Within ωB97M-V//r2SCAN+rVV10, the reaction [C4H10O3P]* + Mo(CO)6 → [C4H10O3P]Mo(CO)5* + CO at a full inhibitor layer of butylphosphonic acid (bound by BuPO3H2 + OH* → PC4H10O3* + H2O; 5.4 per nm²) on amorphous Al2O3 with 7.2 OH per nm² (1.11 nm² cell) (remark: not checked against measurements; a higher saddle may lie on the way; from a constrained structure, not a true saddle; one patch of a glass that a learned potential made; the constraint may raise the top; the reference layer relaxed to a lower form; the slab has a lower form) is found to have a transition-state energy (relative to the separated reactants) of 1.67 eV and an activation barrier (from the adsorbed state) of 2.19 eV. An O atom (bonded to 3 In and 1 Ga at 2.09 to 2.29 Å) in amorphous In-Ga-Zn-O (In:Ga:Zn = 1:1:4) (defect-free, quenched sample 1) was studied in DFT-r2SCAN (remark: such values missed their lab check; a learned potential made the glass), where its quadrupole coupling C_Q of ¹⁷O equals -1.81 MHz and its field-gradient asymmetry η equals 0.59. Within r2SCAN-D4//PBE0-D3(BJ), the gas-phase reaction [Cu(iPr-fmd)]2 → 2 Cu(iPr-fmd) (iPr-fmd: N,N'-diisopropylformamidinato) (remark: not checked against measurements; the functionals disagree widely) is found to have a dissociation enthalpy at 298 K of 506.4 kJ/mol. Within B2GP-PLYP-D3(BJ)//ωB97X-D3(BJ), the gas-phase dissociative electron attachment e⁻ + IrCp(CO)(OH2) → Ir(CO)(OH2) + Cp⁻ (remark: not checked against measurements) is found to have a thermochemical threshold energy at 0 K of 1.20 eV. Within CCSD(T)//PBE0-D3(BJ), the gas-phase reaction Ti(C5Me5)H(OMe)2 → Ti(C5Me5)(OMe) + MeOH (remark: not checked against measurements; the products need a change of spin) is found to have an activation enthalpy at 298 K (one step) of 225.3 kJ/mol. An O atom (bonded to 1 Ga and 2 Zn at 1.85 to 1.90 Å) in amorphous GaZnO_x (Ga/Zn = 2/1) (defect-free, quenched sample 1) was studied in r2SCAN with semicore states (remark: such values missed their lab check; a learned potential made the glass), where its quadrupole coupling C_Q of ¹⁷O equals 5.13 MHz. a RuAl(001)/BaTiO$_3$(001)/RuAl(001) capacitor (P4mm film, Ru-terminated electrodes) under short-circuit boundary conditions (16 cation planes thick, ending in TiO2 below and BaO above, CsCl-type RuAl strained to fit the film, abrupt single-domain model, at the bottom electrode) was studied in spin-polarized r2SCAN+rVV10 on geometries relaxed without spin (remark: the same calculation in r2SCAN+rVV10 missed its lab check; the electrode is strained by up to 5.9%; carriers spilled into the film in r2SCAN+rVV10, so barriers and fields reflect a pinned band edge, not the interface; includes any change in the interface's bonding), where its change in the electron barrier on polarization switching (pointing away from the electrode minus toward it) equals 0.60 eV. Within RPBE, Heusler Rh2CuSn (Fm-3m) (remark: not checked against measurements) is found to have a product ρλ of resistivity and mean free path (constant mean free path) of 14.1 ×10⁻¹⁶ Ω m². Within DD-RSH-CAM, Ga-site Ce in ZnInGaO$_4$ (indium gallium zinc oxide) (R3m) (remark: a further charge may be stable; not checked against measurements) is found to have a highest stable charge of 1 e and a lowest stable charge of 0.00 e. rutile TiO$_2$ ((001) film strained 25% of the way to the lattice of WO2, space group I-4) was studied in DFT-PBEsol (remark: not checked against measurements), where its lowest zone-center optical phonon (24-atom cell, no LO-TO splitting) equals 21 cm-1 and its highest zone-center optical phonon (24-atom cell, no LO-TO splitting) equals 775 cm-1. A B-vacancy complex in diamond-cubic germanium (Fd$\bar{3}$m) (at the measured lattice, charge 0, spin 1/2, about Cs symmetry, nucleus: Ge with 4 Ge at 2.44 to 2.47 Å, 4.11 Å from the atom with the most spin, mean of 2 alike) was studied in r2SCAN on HSE06 geometries (remark: sensitive to the k-mesh; rough, as it's sensitive to the k-mesh; the isotropic part lacks core polarization), where its isotropic ⁷³Ge hyperfine coupling a equals -15.6 MHz and its axial ⁷³Ge hyperfine coupling b (A∥ = a + 2b) equals -2.11 MHz. Within CCSD(T)//PBE0-D3(BJ), the gas-phase reaction ReO3H → ReO3 + H (remark: not checked against measurements) is found to have a bond dissociation enthalpy at 298 K of 339.2 kJ/mol. Within DD-r2SCAN, O-site N complexed with In-site Al in bixbyite indium oxide (Ia$\bar{3}$) (in its lowest form at each charge) (remark: not checked against measurements) is found to have a relaxation volume (charge +1, Fermi level at the valence band top) of -8.5 Å³, a relaxation volume (charge +1, Fermi level at the conduction band bottom) of -2.8 Å³, a slope of the formation energy with tensile biaxial strain in the (001) plane (charge +1, Fermi level at the valence band top, minimum over orientations) of 45 meV/%, a slope of the formation energy with tensile biaxial strain in the (001) plane (charge +1, Fermi level at the valence band top, maximum over orientations) of 179 meV/%, a slope of the formation energy with tensile strain under uniaxial stress along [110] (charge +1, Fermi level at the valence band top, minimum over orientations) of -4 meV/% and a slope of the formation energy with tensile strain under uniaxial stress along [110] (charge +1, Fermi level at the valence band top, maximum over orientations) of 102 meV/%. A gain peak (mostly the twist of NH2 bonded to Hf and N) in the infrared difference spectrum (after less before, reacting groups only, field normal to the surface, 20 cm-1 line width) of the step O-HfCl3* + N2H4 → O-HfCl2(NHNH2)* + HCl (earlier: HfCl4 binds at O-H and loses Cl as HCl) on α-cristobalite SiO$_2$(101) slab bearing 4.9 single silanols (≡Si-OH) per square nanometer of surface (1.6 nm² cell) was studied in r2SCAN+rVV10 (remark: such values missed their lab check in r2SCAN+rVV10; the product may have lower forms), where its harmonic wavenumber equals 1197 cm-1. the previously bare (111) facet of bixbyite-phase Y$_2$O$_3$ on which O atoms at an areal density of 6.2 nm⁻² have each been replaced with 2 Cl (1.94 nm² cell) was studied in HSE06//r2SCAN+rVV10 (remark: a rebuilt layer, which a real surface needn't reach), where its highest occupied level of the slab's upper half (relative to vacuum) equals -8.85 eV and its lowest unoccupied level of the slab's upper half (relative to vacuum) equals -3.46 eV. Within transition-state theory on rev-vdW-DF2//r2SCAN+rVV10, the reaction MoF6 → MoF5* + F* on pristine (100) surface of TiN (1.16 nm² cell, gas at 10 Pa) (remark: this method missed its lab check on sticking probabilities; a structure isn't fully relaxed; the path was followed in a higher electronic state) is found to have a log10 of the net rate per site in s⁻¹, ignoring competing reactions (150 °C) of 4.2, a log10 of the net rate per site in s⁻¹, ignoring competing reactions (250 °C) of 4.2, a log10 of the net rate per site in s⁻¹, ignoring competing reactions (350 °C) of 4.2 and a log10 of the net rate per site in s⁻¹, ignoring competing reactions (450 °C) of 4.1. Within B2GP-PLYP-D3(BJ)//ωB97X-D3(BJ), the dissociative attachment of a free electron to InOBr (gas phase, products InBr⁻ and O) (remark: not checked against measurements) is found to have a thermochemical threshold energy at 0 K of 1.74 eV. Within ωB97M-V/SMD//B3LYP-D4 with no outer waters, the aqueous equilibrium [Ag(NH3)2]⁺ + NH3 ⇌ [Ag(NH3)3]⁺ (remark: this method missed its lab check; the method's mean absolute error on like measurements is 8.1 log units) is found to have a log10 of the binding constant at 25 °C of -1.2 and a standard Gibbs energy of reaction at 25 °C of 7.1 kJ/mol. A Ga atom (neighbours O at 1.81, 1.83, 1.85 and 1.86 Å; nearest metal Ga at 3.02 Å; 4.39 Å from the defect) at an O vacancy (charge +1; the missing O was bonded to 3 Ga; nearest metals Ga at 1.7 Å, Ga at 2.0 Å, Ga at 2.3 Å, Ga at 3.1 Å and Ga at 3.6 Å) in Ga$_2$O$_3$ (amorphous) was studied in LAK on r2SCAN geometries (remark: not checked against measurements; a learned potential made the glass; the isotropic part lacks core polarization; this form is never the stable one in HSE06), where its isotropic ⁶⁹Ga hyperfine coupling equals 56.8 MHz, its principal ⁶⁹Ga hyperfine value (smallest in size) equals 53.5 MHz, its principal ⁶⁹Ga hyperfine value (middle in size) equals 54.3 MHz and its principal ⁶⁹Ga hyperfine value (largest in size) equals 62.7 MHz. Within scalar-relativistic LDA, a free pair of neutral barium atoms (lowest electronic state found, spin-unrestricted) (remark: unlike r2SCAN's) is found to have a net number of unpaired spins (0.35 Å apart) of 2, a net number of unpaired spins (0.4 Å apart) of 0.00, a net number of unpaired spins (0.45 Å apart) of 0.00, a net number of unpaired spins (0.7 Å apart) of 2, a net number of unpaired spins (0.8 Å apart) of 2 and a net number of unpaired spins (1.3 Å apart) of 2. YNi$_2$P$_2$ (I4/mmm) (r2SCAN structure) was studied in DFT-HSE06, where its mean Fermi velocity equals 7.48 ×10⁵ m/s. Within r2SCAN ΔSCF, C on O's site next to N on O's site in monoclinic ZrO2 (P21/c) (charge +1, on the O site with 3 Zr at 2.05 to 2.16 Å, atom: C with 1 N at 1.28 Å and 4 Zr at 2.34 to 2.84 Å, part of the defect) (remark: such values missed their lab check; less sure, as charge may have moved towards the hole) is found to have a core-level C 1s binding-energy shift (relative to interstitial C at charge +4) of -7.77 eV and a final-state (screening) part of the C 1s shift (relative to interstitial C at charge +4) of -1.40 eV. the oxygen vacancy near the interface of a HfO$_2$/SiO$_2$ bilayer on (001)-oriented Si$_{0.75}$Ge$_{0.25}$ strained to the lattice parameter of Si (1.2 Å into the amorphous SiO2 from interface 1, the upper (001) face of Si0.75Ge0.25 against SiO2, total charge +1, reaction: among the atoms of Si-H-Si, a step that breaks Si-H and forms O-H) was studied in HSE06 + transition-state theory with a kT/h prefactor (remark: one path at one site in one model; a more direct path may be much lower; the products have a lower arrangement; not checked against measurements), where its log10 of the zero-point-corrected reverse rate per second (at 125 °C) equals -0.2 and its log10 of the zero-point-corrected reverse rate per second (at 400 °C) equals 5.4. Within HSE06-D3(BJ)//r2SCAN+rVV10, the etch step (*Si)2(*SiF)Si• + F2(g) → (*Si)2(*SiF)SiF + F(g) (the dangling bond taking F from F2) on Si(100)-(2×1), with one F on each dimer atom (1.18 nm² cell) (remark: this method missed its lab check on barriers; no saddle was found; other bonds change too; semilocal DFT tends to lower or remove radicals' barriers; the path was followed in a higher electronic state) is found to have an overall barrier (largest rise from any state to a later one, desorption included) of 3.48 eV.